DFT results

Crystal & Symmetry & Case & Theory & Average electron transit velocity for the first 50 nm traveled in a 100 kV/cm field [10⁷ cm/s] & Electron drift mobility in the field direction from Monte Carlo simulation [cm2/V·s] \\
\hline
ZnMgS2 & No. 115 & bands: hse06, direction: fastest, kelvin: 300, field: 100, length: 50 & ensemble Monte Carlo (on r2SCAN's valleys corrected by HSE06) & 1.59 & 340 \\
CdZn3Se4 & P63mc & bands: hse06, direction: fastest, kelvin: 300, field: 100, length: 50 & ensemble Monte Carlo (on r2SCAN's valleys corrected by HSE06) & 3.65 & 950 \\